Calculations on Fe$_{2}$IrPt$_{6}$ (Fmmm, No. 69) with r2SCAN yield an orbital-resolved DOS at E$_{F}$ for Fe 3d (eV⁻¹ per Fe atom) of 0.47, an orbital-resolved DOS at E$_{F}$ for Ir 5d (eV⁻¹ per Ir atom) of 1.04 and an orbital-resolved DOS at E$_{F}$ for Pt 5d (eV⁻¹ per Pt atom) of 0.52.